Simulation summary

When a Zn atom (bonded to 4 O; 3.32 Å from the defect) at an O vacancy (charge +2; the missing O was bonded to 4 Zn; nearest metals Zn at 2.2 Å, Zn at 2.2 Å, Zn at 2.3 Å, Zn at 2.6 Å and In at 2.9 Å) in amorphous In-Zn oxide (In:Zn = 1:5) is calculated with HSE06 on r2SCAN geometries (remark: such values missed their lab check; a learned potential made the glass), the ⁶⁷Zn quadrupolar coupling constant C_Q is 28.4 MHz. When a Zn atom (bonded to 4 O; 3.97 Å from the defect) at an O vacancy holding one H (charge +1; as H on metal; the missing O was bonded to 2 Ga and 1 Zn; nearest metals Ga at 1.5 Å, Ga at 2.1 Å, Zn at 2.3 Å, Ga at 3.3 Å and Ga at 3.4 Å) in amorphous oxide of Ga and Zn in the atomic ratio 1:1 is calculated with HSE06 on r2SCAN geometries (remark: such values missed their lab check; a learned potential made the glass), the ⁶⁷Zn quadrupolar coupling constant C_Q is -27.1 MHz. We ran DFT-r2SCAN on a Zn atom (bonded to 5 O at 2.02 to 2.13 Å) in In-Ga-Zn oxide (amorphous, 5:1:6 metal atomic ratio) (defect-free quenched configuration #7) (remark: such values missed their lab check; a learned potential made the glass) and found that its ⁶⁷Zn quadrupolar coupling constant C_Q is 23.2 MHz and its EFG asymmetry parameter η is 0.28. When a Zn atom (bonded to 4 O; 3.72 Å from the defect) (the lower in coupling of 2 such) at interstitial H (charge -1; as a hydroxyl; nearest metals Ga at 2.3 Å, Ga at 2.5 Å, Ga at 2.5 Å, Zn at 3.0 Å and Zn at 3.5 Å) in amorphous oxide of Ga and Zn in the atomic ratio 1:2 is calculated with HSE06 on r2SCAN geometries (remark: such values missed their lab check; a learned potential made the glass; metals trap two of the electrons, and in HSE06 such forms are almost never as stable as charge +1), the ⁶⁷Zn quadrupolar coupling constant C_Q is -11.0 MHz.